At the PBE level, NiPtV(010) surface in Imm2 (7.3 Å thick) shows a surface energy σ of 2.7 J m-2.
At the PBE level, AlNi₃Zn₂(101) surface in P4/mmm (5.3 Å thick) shows a surface energy σ of 1.8 J m-2.
According to LDA, NaCl-type SeSn(110) surface (8.4 Å thick) has a surface energy σ of 0.4 J m-2.
According to PET-OMAD-S (machine-learned potential), B1 OZn(001) surface (8.7 Å thick) has a surface energy σ of 0.7 J m-2.
At the PET-OMat-S (machine-learned potential) level, the (001) surface of rock-salt ScSe in Fm-3m (10.8 Å film) shows a surface energy σ of 0.2 J m-2.
According to rigid-ion Morse (force field), ordered Si₀.₅Ge₀.₅O₂(100) surface in P-42₁m (8.7 Å thick) has a surface energy σ of 1.9 J m-2.
At the vdW-DF-cx level, the (100) surface of PtPdSi2 in Pmn21 (5.3 Å film) (remark: doubtful: it includes the strain energy of another functional's geometry) shows a surface energy σ of 1.8 J m-2.
According to BLYP, MgSSe₄Zn₄(11-20) surface in R3m (8.1 Å thick) (remark: doubtful: it includes the strain energy of another functional's geometry) has a surface energy σ of 0.3 J m-2.
At the SevenNet-l3i5 (machine-learned potential) level, a (110) slab of rutile (O₂Ti) (12.9 Å thick) shows a surface energy σ of 0.4 J m-2. In experiments on O2Ti (rutile, P42/mnm), the mean surface energy is 2.2 J/m² (surface enthalpy).
At the PET-OMat-S (machine-learned potential) level, Al₂CuNi(110) surface in P4/mmm (6.1 Å thick) shows a surface energy σ of 1.3 J m-2.
At the PBEsol level, ordered Ba₀.₅Ca₀.₅F₂(11-20) surface in R-3m (10.3 Å thick) shows a surface energy σ of 0.4 J m-2.
At the PET-MAD-S 1.6 (machine-learned potential) level, the (001) surface of rock-salt HfN in Fm-3m (11.2 Å film) shows a surface energy σ of 1.4 J m-2.
According to PET-MAD-S 1.6+D3(BJ) (machine-learned potential), ordered Cd₀.₅Hg₀.₅S(100) surface in Pmn2₁ (4.2 Å thick) has a surface energy σ of 0.4 J m-2.
At the PBEsol level, GaIn₂Sb₃(010) surface in Imm2 (13.5 Å thick) shows a surface energy σ of 0.5 J m-2.
At the optB88-vdW level, CNNb₂(11-20) surface in P-6m2 (6.0 Å thick) (remark: doubtful: it includes the strain energy of another functional's geometry) shows a surface energy σ of 3.0 J m-2.
According to rVV10, FeB-type HfSi(100) surface (3.5 Å thick) (remark: doubtful: it includes the strain energy of another functional's geometry) has a surface energy σ of 2.4 J m-2.
According to PBE, GeNiPd(100) surface in P4/nmm (9.1 Å thick) has a surface energy σ of 1.4 J m-2.
According to rSCAN, alpha-GeTe(11-20) surface in R3m (10.4 Å thick) (remark: doubtful: it includes the strain energy of another functional's geometry) has a surface energy σ of 0.3 J m-2.
According to MACE-MPA-0 (machine-learned potential), the (100) surface of SiO2 in Pna21 (5.1 Å film) has a surface energy σ of 0.7 J m-2. When SiO2 (phase not stated) is measured, the mean surface energy is 0.3 J/m².
According to PBE, ordered NiGe₀.₅Si₀.₅(100) surface in Pmn2₁ (6.7 Å thick) (remark: doubtful: it includes the strain energy of another functional's geometry) has a surface energy σ of 1.6 J m-2.
According to PET-OMat-S (machine-learned potential), O₄RuW(100) surface in P-42₁m (9.5 Å thick) has a surface energy σ of 1.5 J m-2.
At the PBEsol level, the (10-10) surface of Co2NiSi6 in P-3m1 (6.5 Å film) shows a surface energy σ of 2.1 J m-2.
According to PBEsol, tetragonal MoSi₂(100) surface (8.0 Å thick) has a surface energy σ of 2.9 J m-2.
At the PET-OMat-S (machine-learned potential) level, rutile O₂V(001) surface (5.7 Å thick) shows a surface energy σ of 1.2 J m-2.